Computed values

r2SCAN+rVV10 gives the reaction NH3(g) → NH2* + H* (dissociative adsorption) at neighbouring atoms of two dimers in one row (bare Si and bare Si) on clean Si(001)-(2×1) surface (surface supercell of 2.36 nm²) a change in activation energy on including ZPE, with the adsorbed state as the initial state of -0.20 eV, a ΔZPE of the transition state relative to the separated reactants of -0.04 eV and a zero-point energy correction to the adsorption energy before reaction of 0.15 eV. r2SCAN+rVV10 predicts that the reaction O-H* + SiH2(NEt2)2 → O-SiH2(NEt2)* + HNEt2 (first ligand exchange) on amorphous SiO2 with 4.1 OH per nm² (1.45 nm² cell) (remark: one patch of a glass that a learned potential made) has a change in activation energy on including ZPE, with the adsorbed state as the initial state of -0.06 eV, a ΔZPE of the transition state relative to the separated reactants of -0.07 eV, a zero-point energy correction to the adsorption energy before reaction of -0.01 eV and a zero-point correction to ΔE_rxn, from the separated reactants to the separated products of 0.02 eV. r2SCAN+rVV10 predicts that the reaction SiHCl* → Si* + HCl(g) (elimination from an adsorbed fragment; the group's Cl leaves with one of its own H atoms) bridging neighbouring atoms of two dimers in one row (Ge and Ge) on Si(001) 2×1 surface with the first layer replaced by Ge, without co-adsorbates (surface supercell of 2.36 nm²) (remark: the saddle covers only part of the step) has a zero-point vibrational correction to E_a, from the start of the path of -0.03 eV.